[LDA] AsB3O6 (C2), +3% uniaxial strain along [001]: conduction-band effective mass = 1.34 m0
[r2SCAN+rVV10] BeBrCl (Pbam, no. 55): conduction-band effective mass = 0.56 m0
[PBE] BaSrHf2O6 (P4/mmm): conduction-band effective mass = 0.48 m0
[LDA] 4H-ZnS (P63mc), +0.8% biaxial strain in the (10-10) plane: conduction-band effective mass = 0.17 m0 [measured: unstrained ZnS (hexagonal (C6v)): electron mass 0.28 m_e (single crystal)]
[PBE+D3(BJ)] LiInPI (R3m), at 2 GPa: conduction-band effective mass = 0.37 m0
[PBE] Sc3Zn2InO8 (Cm, no. 8): conduction-band effective mass = 0.33 m0
[WC] Cd2Sc2InGaO8 (C2/m, no. 12): conduction-band effective mass = 0.25 m0
[mBJ] HfZr2TiO8 (I-42m, no. 121): conduction-band effective mass = 3.71 m0
[PBE] YScIn2N4 (Fmmm, no. 69): conduction-band effective mass = 0.19 m0
[r2SCAN] HfZrTi2O8 (P2, no. 3) (remark: doubtful): conduction-band effective mass = 3.85 m0
[r2SCAN+SOC] SnWO5 (Pmc2_1, no. 26): conduction-band effective mass = 1.25 m0
[revPBE] LaScHf2O7 (C2/c, no. 15), C2 atomic arrangement with 33% mixed pairs: conduction-band effective mass = 0.69 m0
[PBEsol] MgCd3Zn3Se7 (R3m, no. 160), (0001) biaxial strain, ε = +3%: conduction-band effective mass = 0.08 m0
[LDA] GaAl7P8 (Pm), -1% uniaxial strain along [010]: conduction-band effective mass = 0.32 m0
[PW91] Mo2SeS3, sheet: conduction-band effective mass = 0.52 m0
[r2SCAN] BaHgGeSe4 (Ama2, no. 40), +3.6% [001]/[010] shear strain: conduction-band effective mass = 0.47 m0